DFT results

Formula & Space group & System & Method & Remark & Result \\
\hline
TaVMoO8 & Cm & pressure: 10 GPa & r2SCAN & - & maximum first-shell O–neighbour separation r_max 2.097 Å; (V − V_0)/V_0 -5.435 % \\
ordered Si0.25Ge0.75O2 & Immm & - & PBE & - & maximum first-shell O–neighbour separation r_max 1.955 Å \\
monoclinic Rb2MoO4 & - & +1% strain applied along the [100] axis & PBE & - & maximum first-shell O–neighbour separation r_max 1.787 Å; mean transverse normal strain -0.305 % \\
SnGeSi2O8 & Pm & under biaxial strain of -2% in the (001) plane & PBEsol & - & maximum first-shell O–neighbour separation r_max 2.090 Å; perpendicular strain ε_⊥ along the (001) normal 2.126 % \\
Y2ScNbO7 & Cm & +1.2% biaxial strain in the (010) plane & PBE & - & maximum first-shell O–neighbour separation r_max 2.340 Å; perpendicular strain ε_⊥ along the (010) normal -1.532 % \\
perovskite TiFeO3 & Pnma & - & PBEsol & not the ground state & maximum first-shell O–neighbour separation r_max 2.058 Å \\
ordered Ge0.25Si0.75O2 & C2 & -0.8% strain applied along the [100] axis & PBEsol & - & maximum first-shell O–neighbour separation r_max 1.762 Å \\
CdZn2O3 & Cm & +0.75% uniaxial strain along [100] & PBE & - & maximum first-shell O–neighbour separation r_max 2.230 Å; mean transverse normal strain -0.280 % \\
ordered Hf0.5Zr0.5O2 & Pc & under biaxial strain of +2% in the (100) plane & LDA & - & maximum first-shell O–neighbour separation r_max 2.271 Å; perpendicular strain ε_⊥ along the (100) normal -1.586 % \\
MnTiO4 & Cmmm & under biaxial strain of +0.8% in the (100) plane & LDA & - & maximum first-shell O–neighbour separation r_max 1.990 Å; perpendicular strain ε_⊥ along the (100) normal -0.314 % \\
In3Cu5O4 & C2 & under biaxial strain of -2% in the (001) plane & r2SCAN & - & maximum first-shell O–neighbour separation r_max 1.888 Å; perpendicular strain ε_⊥ along the (001) normal 2.927 % \\
ordered Ge0.5Si0.5O2 & P2_1 & under biaxial strain of +3% in the (001) plane & LDA & - & maximum first-shell O–neighbour separation r_max 1.744 Å; perpendicular strain ε_⊥ along the (001) normal -0.056 % \\
Ba3Ti2SnO9 & Cmmm & under biaxial strain of +2% in the (001) plane & PBE & - & maximum first-shell O–neighbour separation r_max 2.152 Å; perpendicular strain ε_⊥ along the (001) normal -1.334 % \\
Na3LiNb4O12 & C2 & +0.75% biaxial strain in the (001) plane & r2SCAN & - & maximum first-shell O–neighbour separation r_max 2.286 Å; perpendicular strain ε_⊥ along the (001) normal -0.220 % \\
HfSn3O8 & Pmmm & - & PBEsol & - & maximum first-shell O–neighbour separation r_max 2.213 Å \\
ordered W0.5Mo0.5O3 & Amm2 & pressure: 4.5 GPa & PBE & - & maximum first-shell O–neighbour separation r_max 1.896 Å; (V − V_0)/V_0 -3.424 % \\
ScPb2NbO6 & Pmm2 & +0.5% strain applied along the [010] axis & r2SCAN & - & maximum first-shell O–neighbour separation r_max 2.269 Å; mean transverse normal strain -0.178 % \\
Li2TeO3 & Cc & under biaxial strain of -0.5% in the (100) plane & LDA & - & maximum first-shell O–neighbour separation r_max 2.177 Å; perpendicular strain ε_⊥ along the (100) normal 0.562 % \\
MgSO4 & Cmcm & - & PBE & - & maximum first-shell O–neighbour separation r_max 1.512 Å \\
SiO2 & Imma & under biaxial strain of -0.8% in the (100) plane & PBE & - & maximum first-shell O–neighbour separation r_max 1.622 Å \\
sinoite (Si2N2O) & - & under biaxial strain of +2% in the (001) plane & PBEsol & - & maximum first-shell O–neighbour separation r_max 1.647 Å; perpendicular strain ε_⊥ along the (001) normal -0.684 % \\
LaTaO4 & Cmc2_1 & under biaxial strain of +1.5% in the (001) plane & PBE & - & maximum first-shell O–neighbour separation r_max 2.077 Å; perpendicular strain ε_⊥ along the (001) normal -1.217 % \\
Ga2TiO5 & C2/c & -0.8% strain applied along the [010] axis & PBE & - & maximum first-shell O–neighbour separation r_max 2.096 Å; mean transverse normal strain 0.287 % \\
HfNb2VO8 & Cmmm & +1.6% strain applied along the [001] axis & PBEsol & - & maximum first-shell O–neighbour separation r_max 2.075 Å; mean transverse normal strain -0.520 % \\